Computed values

compound, space group, theory, energy per atom referenced to the P4/mmm atomic arrangement [meV/atom]
rhombohedral Pb2SSe, R-3m, PBEsol, -9.581
tetragonal Zr3NbN4, I4/mmm, MACE-MPA-0 (machine-learned potential), 4.275